| Formula | Space group | Theory | Remark | Result |
|---|---|---|---|---|
| Sc4RhPt2Ag | R-3m | r²SCAN | metallic, and in good metals electrons carry most of the heat | Pugh's ductility index (B/G) 2.75; longitudinal sound velocity v_L 4.66 km/s; v_t 2.31 km/s; Debye-averaged speed of sound 2.59 km/s; Debye characteristic temperature 295 K; glass limit of κ_lat 0.75 W/m-K |
| Pt3Cu2 | R-3m | r²SCAN | - | first-neighbor distance r(Pt–Cu) 2.63 Å |
| Cs2LiAsI6 | Fm-3m | HSE | - | calculated E_g (direct) 2.49 eV; calculated band gap with SOC 1.89 eV; calculated lowest direct energy gap with spin–orbit effects 2.19 eV |
| Zr2Nb3Fe | R-3m | r²SCAN | - | single-crystal elastic constant C11 215 GPa; single-crystal elastic constant C12 109 GPa; single-crystal elastic constant C13 117 GPa; single-crystal elastic constant C33 168 GPa; single-crystal elastic constant C44 55.0 GPa; single-crystal elastic constant C14 4.7 GPa |